First-principles data

RPBE at r²SCAN's lattice run on 4H-SiC [P63mc], Mg on Si's site next to Ti on Si's site, 4H polytype, charge -2, C1 symmetry finished: average distance between the defect Mg atom and 4 neighboring C atoms = 2.081 Å
ωB97M-V/SMD//B3LYP-D4 run on Sn-O bond breaking by aqueous HF/H3O⁺ etchant in the Sn(OH)3-OSi(OH)3 cluster model of Sn silicate, 3 further explicit waters, etchant at 1 mol/L, its parts already together, a path on which the metal first binds the new group (remark: this method missed its lab check; includes the metal's uptake of water; the metal may hold too few waters; forms with a further bridge, which can be much lower, were left out) finished: TS3 electronic energy (Sn-O bond breaks, vs. free reactants) = -125.9 kJ mol⁻¹
TASK on r²SCAN geometries run on Mg-doped InAlP2 (P-4m2, 6.25% of In sites substituted, 6.8×10²⁰ cm⁻³), ordered alloy, periodic array of neutral dopants, at the undoped r2SCAN lattice, no spin-orbit coupling (remark: not checked against measurements) finished: rms hole–impurity matrix element times supercell volume at momentum transfer 0.55 Å⁻¹, 0.19 eV from the band edge = 32 eV Å³
r²SCAN-D4/SMD//B3LYP-D4 run on Si-C bond breaking by aqueous N(CH3)4⁺ OH⁻ etchant in the Si(OH)2F-CH3 cluster model of low-k carbon-doped oxide, 3 further explicit waters, etchant at 1 mol/L, its parts already together, associative path (remark: this method missed its lab check; the change with temperature is unreliable; B3LYP-D4 and ωB97M-V disagree, so the saddle may be misplaced) finished: log10 of the per-bond transition state theory rate in s⁻¹ at 80 °C with 1 M preformed etchant complex = -6.1